Computed values

When the reaction F* + H* → HF(g) (recombinative desorption) at an adatom and the nearest rest atom (Ge-F and Ge-H) on otherwise clean germanium(111)-2×2 with adatoms (1.66 nm² slab cell) is calculated with r2SCAN+rVV10, the F-H distance at the transition state (a bond that the reaction forms) is 1.21 Å, the Ge-H distance at the transition state (a bond that the reaction breaks) is 1.78 Å, the Ge-F distance at the transition state (a bond that the reaction breaks) is 2.09 Å and the lower bound on the transition state's imaginary frequency is 871 cm-1.